Calculated properties

Task: estimate the r2SCAN with semicore states result for an O atom (bonded to 1 Ga and 2 Zn at 1.86 to 1.95 Å) in InGaZnO4 in a low-density amorphous state at 5.24 g/cm³ (pristine structure from quench run 2) (remark: such values missed their lab check; a learned potential made the glass).
Answer: quadrupole coupling C_Q of ¹⁷O -3.36 MHz